Simulation summary

According to HSE, orthorhombic Ni3Pd3In2Sn4 (Imm2) has a volume per atom of 18.7 A^3/atom. According to DFT-LDA, cubic CoW (Pm-3m) (in the CoFe lattice) has a net spin moment of 0.00 Bohr magnetons per atom. According to MACE-MPA-0 (machine-learned potential), trigonal InSiO3 (P-31m) has a formation energy from the elements of -2.04 eV per atom. At the r²SCAN level, monoclinic Pt6SiGe3 (C2/m) (uniaxial strain ε = -0.8% along [100]) (remark: without LO-TO splitting) shows a highest optical phonon frequency at Γ of 259 1/cm. At the WC level, tetragonal Na2AlGaSe4 (I-42m) shows a formation energy from the elements of -0.93 eV per atom. According to GGA-PBEsol, rhombohedral SrThBr6 (R-3) (+2% (0001) biaxial strain, out-of-plane dimension fixed) has a softest optical mode frequency at q = 0 (negative if unstable) of 33.33 1/cm, an ε_∞ (isotropic average) of 3.345, an isotropically averaged refractive index n(λ → ∞) of 1.829 and a birefringence Δn (n_e − n_o) of 0.015. According to MACE-MPA-0 (machine-learned potential), ZrAuCuAl (F-43m) has an isotropic aggregate V_P of 4.351 km s⁻¹, a S-wave velocity of the polycrystalline material of 1.920 km s⁻¹ and a θ_D^el of 251.7 K. Experimentally, unstrained FeTaO4 (P42/mnm) has an ordered moment of 2.96 μB (for Fe, 77 K). According to r²SCAN0, tetragonal FeTaO4 (I-4m2) ((001) biaxial strain, ε = -3.6%) has a maximum site-projected spin moment of 4.239 Bohr magnetons. At the PET-OMAD-S (machine-learned potential) level, tetragonal Zr2InZn (P4/mmm) shows a formation energy from the elements of -0.35 eV per atom. According to optB86b-vdW, RbKZn2P2 (P-3m1) has a calculated smallest valence-to-conduction band gap at the same k-point of 0.844 eV. At the r²SCAN level, orthorhombic Ag2CdTiSe2Te2 (Fmm2) shows a formation energy from the elements of -0.53 eV per atom. At the r²SCAN level, orthorhombic NbWIrCu (Pmm2) shows an average DOS within approximately ±0.2 eV of the Fermi level of 0.589 states/eV per atom, a mean carrier speed at the Fermi energy of 4.487 10⁵ m/s, a directionally averaged bare plasma frequency of 5.143 eV and a ⟨ρλ⟩ (orientational average) of 10.07 10⁻¹⁶ Ω m². According to SevenNet-0 (machine-learned potential), tetragonal InTlBi2 (I-42d) has a softest optical mode frequency at q = 0 (negative if unstable) of 32.08 1/cm. At the r²SCAN level, double perovskite Ba2CaWO6 (Fm-3m) shows a static k value of 31.6. According to PBEsol+D3(BJ), rhombohedral MgHgSeTe (R3m) has a volume per atom of 29.3 A^3/atom. At the SevenNet-l3i5 (machine-learned potential) level, Hf8Pd (I4/mmm) (at 3 GPa) shows a volume per atom of 20.7 A^3/atom.